Computed values

Task: estimate the hybrid DFT (HSE06) result for the neutral Ba vacancy (V_{Ba}) in Ba2SrInO in P4/mmm (vs. pure elements, 40 atoms/cell) (remark: doubtful: it includes the strain energy of another functional's geometry).
Answer: formation energy 1.5 eV

Task: estimate the hybrid DFT (HSE06) result for the neutral Ga vacancy (V_{Ga}) (site 2 of 3) in Mg2AgGa8 in P4/mmm (vs. pure elements, 33 atoms/cell) (remark: doubtful: it includes the strain energy of another functional's geometry).
Answer: formation energy 0.5 eV

Task: estimate the SCAN result for the neutral Ba vacancy (V_{Ba}) in BaRh2P2 in I4/mmm (vs. pure elements, 25 atoms/cell) (remark: doubtful: it includes the strain energy of another functional's geometry).
Answer: formation energy 2.4 eV

Q: What does DFT (r2SCAN) give for the neutral N interstitial (N_{i}) in NpH3 in P-3m1 (in the hydrogen-rich limit, using a cell of 48 atoms) (remark: doubtful: it includes the strain energy of another functional's geometry)?
A: The formation energy is -1.7 eV.

Q: What does DFT (r2SCAN) give for a neutral Sb vacancy in NaLi2Sb in Fm-3m (32-atom cell, from the pure elements)?
A: The formation energy is 4.4 eV.

Q: What does PET-OMAD-S (machine-learned potential) give for neutral Ca on the Sn site (Ca_{Sn}) (13-fold site) in Ca2Au3Sn2 in C2/m (vs. pure elements, 42 atoms/cell)?
A: The formation energy is -0.1 eV.

Task: estimate the rev-vdW-DF2 result for the neutral B vacancy (V_{B}) (3-fold site) in CaW2B6 in Immm (vs. pure elements, 27 atoms/cell) (remark: doubtful: it includes the strain energy of another functional's geometry).
Answer: formation energy 2.7 eV

Q: What does PET-OMat-S (machine-learned potential) give for a neutral Pt vacancy (next to 4 Fe and 8 Ni) in Fe3Pt4Ni5 in P-4m2 (48-atom cell, from the pure elements)?
A: The formation energy is 2.4 eV.

Task: estimate the DFT (PBEsol) result for neutral Al on the Sb site (Al_{Sb}) in Y6AlSb2 in P-62m (vs. pure elements, 27 atoms/cell).
Answer: formation energy 1.9 eV

Task: estimate the PET-MAD-S 1.6 (machine-learned potential) result for the neutral Ti vacancy (V_{Ti}) (site 2 of 4) in Ti8Ta2C5 in P-1 (vs. pure elements, 30 atoms/cell) (remark: doubtful).
Answer: formation energy 4.9 eV

Q: What does DFT (LDA) give for neutral S on the Al site (S_{Al}) in AlSnS2 in R-3m (vs. pure elements, 28 atoms/cell) (remark: doubtful: it includes the strain energy of another functional's geometry)?
A: The formation energy is 3.5 eV.

Task: estimate the DFT (PBEsol) result for a neutral La vacancy (10-fold site) in La3Pt2 in R-3 (30-atom cell, La-rich) (remark: doubtful: a label or description may not fit the structure that was computed).
Answer: formation energy 1.0 eV

Task: estimate the hybrid DFT (HSE06) result for neutral Sn on the Te site (Sn_{Te}) (site 6 of 7) in Sn4Ge4SeTe7 in P1 (vs. pure elements, 32 atoms/cell) (remark: doubtful: it includes the strain energy of another functional's geometry).
Answer: formation energy 1.7 eV

Q: What does DFT (PBEsol) give for the neutral Ni vacancy (V_{Ni}) (site 4 of 4) in Ir3PtNi4Si8 in Pm (vs. pure elements, 32 atoms/cell)?
A: The formation energy is 2.0 eV.

Task: estimate the PET-OMat-S (machine-learned potential) result for the neutral C vacancy (V_{C}) (next to 2 Ta and 4 Ti) in Ti3TaC2 in R-3m (vs. pure elements, 24 atoms/cell).
Answer: formation energy 2.7 eV

Task: estimate the DFT (LDA) result for the neutral Y vacancy (V_{Y}) in YGeBi in Cmcm (vs. pure elements, 30 atoms/cell) (remark: doubtful: it includes the strain energy of another functional's geometry).
Answer: formation energy 3.6 eV

Task: estimate the DFT (LDA) result for the neutral As vacancy (V_{As}) (site 4 of 5) in GaAl5As5Sb in Pm (vs. pure elements, 48 atoms/cell) (remark: doubtful: it includes the strain energy of another functional's geometry).
Answer: formation energy 4.2 eV

Task: estimate the DFT (r2SCAN) result for the neutral Al vacancy (V_{Al}) (site 2 of 3) in Ba2Ag3ZnAl4 in P-4m2 (vs. pure elements, 40 atoms/cell).
Answer: formation energy 0.8 eV

Q: What does MACE-MPA-0 (machine-learned potential) give for neutral Sc on the Sn site (Sc_{Sn}) in MgSc2Sn in P4/mmm (vs. pure elements, 32 atoms/cell)?
A: The formation energy is 2.3 eV.

Q: What does DFT (r2SCAN) give for a neutral N vacancy (next to 6 Nb) in TaNb7N5 in Amm2 (26-atom cell, from the pure elements)?
A: The formation energy is 2.7 eV.

Task: estimate the OFR2 result for a neutral Ti vacancy (next to 3 C, 2 N and 1 O) in Ti8C4N3O in R-3m (32-atom cell, from the pure elements) (remark: doubtful: it includes the strain energy of another functional's geometry).
Answer: formation energy 4.9 eV

Task: estimate the hybrid DFT (HSE06) result for a neutral Ti vacancy in Ti2RuPt5 in Pbam (32-atom cell, from the pure elements) (remark: doubtful: it includes the strain energy of another functional's geometry).
Answer: formation energy 4.5 eV

Q: What does DFT (r2SCAN) give for the neutral Se vacancy (V_{Se}) (site 2 of 2) in La6PtSe3S2 in P-1 (vs. pure elements, 36 atoms/cell)?
A: The formation energy is 5.1 eV.

Task: estimate the r²SCAN+SOC result for a neutral Au-on-Mg antisite in SrMg2YAu4 in R-3m (32-atom cell, from the pure elements).
Answer: formation energy 0.4 eV

Task: estimate the DFT (r2SCAN) result for a neutral Al interstitial in Ba3AlSn2O9 in P-3m1 (30-atom cell, from the pure elements).
Answer: formation energy -2.8 eV

Q: What does hybrid DFT (HSE06) give for a neutral H interstitial in La2CoPtO6 in P21/c (40-atom cell, from the pure elements) (remark: doubtful: it includes the strain energy of another functional's geometry)?
A: The formation energy is 1.8 eV.

Q: What does DFT (r2SCAN) give for neutral Co on the Ti site (Co_{Ti}) in TiMoCo6 in Pmm2 (vs. pure elements, 32 atoms/cell) (remark: doubtful)?
A: The formation energy is 1.3 eV.

Task: estimate the DFT (LDA) result for a neutral Ir interstitial in Ir2Cu3Al5 in C2/m (30-atom cell, from the pure elements) (remark: doubtful: it includes the strain energy of another functional's geometry).
Answer: formation energy -1.0 eV

Task: estimate the DFT (PBEsol) result for a neutral O interstitial in La3Zn8In3 in C2/m (28-atom cell, from the pure elements).
Answer: formation energy -3.0 eV

Q: What does AM05 give for the neutral P vacancy (V_{P}) (site 3 of 6) in InAlP2 in Pmm2 (vs. pure elements, 24 atoms/cell) (remark: doubtful: it includes the strain energy of another functional's geometry)?
A: The formation energy is 3.1 eV.

Q: What does PET-OMat-S (machine-learned potential) give for the neutral N vacancy (V_{N}) (next to 2 Ga and 2 In) in In2GaAlN4 in Amm2 (vs. pure elements, 32 atoms/cell)?
A: The formation energy is 1.5 eV.

Q: What does vdW-DF3-opt1 give for neutral Li on the Ag site (Li_{Ag}) (site 1 of 2) in LiAg3I4 in I-42m (vs. pure elements, 32 atoms/cell) (remark: doubtful: it includes the strain energy of another functional's geometry)?
A: The formation energy is -2.2 eV.